Zr4YN4 (100) surface (space group I4/m, #87), terminated by a half layer of Y, with ZrN beneath by DFT (r2SCAN) → outer atoms move out from slab middle (Y) 0.10 Å
Sn3Co (110) surface (space group Cmce, #64), terminated by a half layer of Sn, with a half layer of Sn and Sn beneath by DFT (r2SCAN) → outer atoms move out from slab middle (Sn) -0.29 Å
Al3Zr5 (101) surface (space group I4/mcm, #140), Zr-terminated, with Al beneath by DFT (r2SCAN) → outer atoms move out from slab middle (Zr) -0.31 Å
U3Si2C2 (101) surface (space group I4/mmm, #139), Si-terminated, with C beneath by DFT (r2SCAN) → outer atoms move out from slab middle (Si) -0.23 Å
D03 Fe3Ga (space group Fm-3m), (110) surface, ending in Fe3Ga over Fe3Ga by DFT (r2SCAN) → outer atoms move out from slab middle (Ga) 0.10 Å
Y4Hf3O12 (space group P-1), (01-1) surface, ending in O over O, O, O and O by DFT (r2SCAN) → outer atoms move out from slab middle (O) -0.13 Å
SnPdNd (001) surface (space group Pnma, #62), Nd-terminated, with PdSn beneath by DFT (r2SCAN) → outer atoms move out from slab middle (Nd) -0.33 Å
Ga2Co3Mn (110) surface (space group Cmmm, #65), terminated by a half layer of Co, with Ga, Co and Mn beneath by DFT (r2SCAN) → outer atoms move out from slab middle (Co) -0.06 Å
PSe (100) surface (space group P21/c, #14), Se-terminated, with PSe beneath by r2SCAN+rVV10 → outer atoms move out from slab middle (Se) 0.01 Å
PtCuSr3O6 (11-1) surface (space group C2/c, #15), Sr-terminated, with Sr and 2 O beneath by DFT (r2SCAN) → outer atoms move out from slab middle (Sr) -0.24 Å
Ag2SrSiSe2S2 (10-1) surface (space group C2, #5), Se-terminated, with S beneath by DFT (r2SCAN) → outer atoms move out from slab middle (Se) 0.11 Å
SbTe (0001) surface (space group P-3m1, #164), Te-terminated, with Sb, Te, Sb, Te and Sb beneath by r2SCAN+rVV10 → outer atoms move out from slab middle (Te) 0.00 Å
Sn7Ir5 (110) surface (space group I4mm, #107), terminated by a half layer of Sn, with Sn beneath by DFT (r2SCAN) → outer atoms move out from slab middle (Sn) -0.35 Å
AlZr4C3 (10-10) surface (space group P63/mmc, #194), terminated by Al (out of Zr2AlC2), with 2 Zr (out of Zr4C2), 2 C (out of Zr2AlC2), Zr2Al (out of Zr2AlC2), Zr2C2 (out of Zr4C2), Zr2C2 (out of Zr2AlC2) and Zr2AlC2 beneath by DFT (r2SCAN) → outer atoms move out from slab middle (Al) -1.42 Å
Cs2GeCl6 (111) surface (space group Fm-3m, #225), Cs-terminated, with 3 Cl beneath by r2SCAN+rVV10 → outer atoms move out from slab middle (Cs) -0.06 Å
GaCsCl4 (100) surface (space group Pnma, #62), Cl-terminated, with Cs beneath by r2SCAN+rVV10 → outer atoms move out from slab middle (Cl) 0.13 Å
MoZrN2 (100) surface (space group Pnma, #62), Zr-terminated, with N, N and Mo beneath by DFT (r2SCAN) → outer atoms move out from slab middle (Zr) -0.37 Å
V2Ta2BaO11 (0001) surface (space group R-3m, #166), terminated by a half layer of Ba, with O beneath by DFT (r2SCAN) → outer atoms move out from slab middle (Ba) -0.31 Å
B33 PtHf (021) surface (space group Cmcm, #63), Pt-terminated, with Hf beneath by DFT (r2SCAN) → outer atoms move out from slab middle (Pt) -0.24 Å
InTe2Se (100) surface (space group P21/m, #11), TeSe-terminated, with Te beneath by r2SCAN+rVV10 → outer atoms move out from slab middle (Se) 0.21 Å, outer atoms move out from slab middle (Te) 0.03 Å
zinc blende InN (110) surface, InN-terminated, with InN beneath by DFT (r2SCAN) → outer atoms move out from slab middle (In) -0.19 Å, outer atoms move out from slab middle (N) 0.03 Å
Rb2LiDyBr6 (space group Fm-3m), (110) surface, ending in half a plane of Br over Rb2LiDyBr2 by r2SCAN+rVV10 → outer atoms move out from slab middle (Br) -0.06 Å
Co2LaB2 (001) surface (space group I4/mmm, #139), terminated by a half layer of La, with B beneath by DFT (r2SCAN) → outer atoms move out from slab middle (La) -0.35 Å
Zn3MgTe4 (102) surface (space group I-42m, #121), Zn3MgTe4-terminated, with Zn3MgTe4 beneath by r2SCAN+rVV10 → outer atoms move out from slab middle (Te) 0.20 Å, outer atoms move out from slab middle (Zn) -0.56 Å, outer atoms move out from slab middle (Mg) -0.47 Å
monoclinic InVO4 (space group C2/m), (010) surface, ending in 2 O (out of 6 O) over In, half a plane of V, 4 O (out of 6 O) and In2V2O4 by DFT (r2SCAN) → outer atoms move out from slab middle (O) 0.04 Å
Ca2BaSb2 (10-11) surface (space group P-3m1, #164), Ca-terminated, with Sb beneath by r2SCAN+rVV10 → outer atoms move out from slab middle (Ca) -0.16 Å
MnSb2Te4 (010) surface (space group C2/m, #12), MnSb2Te4-terminated, with MnSb2Te4 beneath by r2SCAN+rVV10 → outer atoms move out from slab middle (Mn) -0.35 Å
KOH (space group P21/c), (001) surface, ending in H over O by DFT (r2SCAN) → outer atoms move out from slab middle (H) 0.37 Å
Rh2YbSi2 (001) surface (space group I4/mmm, #139), terminated by a half layer of Yb, with Si beneath by DFT (r2SCAN) → outer atoms move out from slab middle (Yb) -0.28 Å
NiLaO3 (001) surface (space group Pnma, #62), terminated by 2 O, with O beneath by DFT (r2SCAN) → outer atoms move out from slab middle (O) -0.30 Å
AlHo2 (101) surface (space group Pnma, #62), Ho-terminated, with Al and 2 Ho beneath by DFT (r2SCAN) → outer atoms move out from slab middle (Ho) -0.07 Å
CoNbB2 (001) surface (space group Pnma, #62), B-terminated, with Nb beneath by DFT (r2SCAN) → outer atoms move out from slab middle (B) -0.09 Å